Computed values

compound	theory	shortest interatomic distance to Te at the top of the lowest hopping barrier [Å]	vertical distance above the clean surface's outermost atom at the saddle of the minimum-barrier hop [Å]	net atomic charge from Bader analysis at the saddle of the easiest hop [e]	abs(μ_spin) on the adatom (Hirshfeld, easiest-hop saddle) [Bohr magnetons]
single Hf adatom on monolayer MoTe2	r²SCAN+rVV10	2.74	1.82	0.88	2.03